Calculations on interstitial H near the interface of Al2O3 on As-terminated In0.5Ga0.5As(001) (defect 1.2 Å deep in In$_{0.5}$Ga$_{0.5}$As from its bottom As-terminated (001) face (interface 2, with Al$_{2}$O$_{3}$), +1 state bonded to 1 As, -1 state to 1 As) with TASK (remark: one site in one model; a metastable level in HSE06; includes a wider rearrangement of the stack; the same calculation in HSE06 missed its lab check) yield a Fermi level position above the In$_{0.5}$Ga$_{0.5}$As VBM where the stable charge state changes between 0 and -1 of 0.10 eV.